First-principles data

According to DD-RSH-CAM, Cr_Nb in ferroelectric LN (R3c) (remark: a charge may not be stable; this method missed its lab check on levels) has an E_ZPL (electron capture, initial charge -1) of 4.12 eV, a reorganization energy for electron capture by the q = -1 defect of 1.66 eV, an average phonon energy for electron capture in charge state -1 of 90 meV, a lower bound to the Huang-Rhys S factor for electron capture at a centre in charge state -1 of 18.4, a classical CC-diagram barrier to nonradiative electron trapping by a defect of charge -1 of 0.92 eV and a photoluminescence peak energy for radiative recombination of a conduction-band electron with the defect in charge state -1 of 2.46 eV.
According to HSE06, Ce_Ga in ZnInGaO4 (indium gallium zinc oxide) (R3m) (remark: not checked against measurements) has a zero-phonon line (ZPL) for hole capture at q = 0 of 2.77 eV, a relaxation energy E_rel (hole capture, initial charge 0) of 0.98 eV, an average phonon energy ⟨ħω⟩ for hole trapping at a defect of charge 0 of 75 meV, a lower bound on the HR factor for hole capture at charge 0 of 13.1, a classical NMP hole-capture barrier (initial charge state 0) of 0.81 eV and an E_em (radiative h⁺ capture, initial charge 0) of 1.78 eV.
At the r2SCAN with HSE06 band edges level, C_O in MgO (magnesia) shows a zero-phonon line (ZPL) for hole capture at q = -1 of 3.88 eV, a relaxation energy E_rel (hole capture, initial charge -1) of 1.15 eV, an average phonon energy ⟨ħω⟩ for hole trapping at a defect of charge -1 of 70 meV, a lower bound on the HR factor for hole capture at charge -1 of 16.3, a classical NMP hole-capture barrier (initial charge state -1) of 1.62 eV and a PL band width W(300 K) for hole capture by the -1 state of 0.72 eV.
According to r2SCAN with HSE06 band edges, Ta_i in corundum-type gallium(III) oxide (remark: a lower state may be missing; an unsure finite-size correction) has a zero-phonon line (ZPL) for hole capture at q = +3 of 3.12 eV, a relaxation energy E_rel (hole capture, initial charge +3) of 1.10 eV, an average phonon energy ⟨ħω⟩ for hole trapping at a defect of charge +3 of 63 meV, a lower bound on the HR factor for hole capture at charge +3 of 17.5, a classical NMP hole-capture barrier (initial charge state +3) of 0.93 eV and a PL band width W(300 K) for hole capture by the +3 state of 0.68 eV.